First-principles data

α-cristobalite SiO2(101) with 4.9 single silanols per nm², reaction Si-O-H* + Sn(NMe2)4 → Si-O-Sn(NMe2)3* + HNMe2 (next cycle's ligand exchange; following O-H* + SiCl4 → O-SiCl3* + HCl and then O-SiCl3* + H2O → O-SiCl2(OH)* + HCl and then O-SiCl2(OH)* + H2O → O-SiCl(OH)2* + HCl and then O-SiCl(OH)2* + H2O → O-Si(OH)3* + HCl; the grafted Si is bonded to one O of the surface), 1.63 nm² cell; r2SCAN+rVV10; highest occupied level of the slab relative to the vacuum level after the reaction and removal of any gaseous product -5.27 eV; slab LUMO energy relative to vacuum after the reaction step (any gaseous product removed) -1.69 eV; difference in surface-normal dipole per cell, reacted surface without any gaseous product minus the step's starting surface (positive towards the vacuum) 0.61 e Å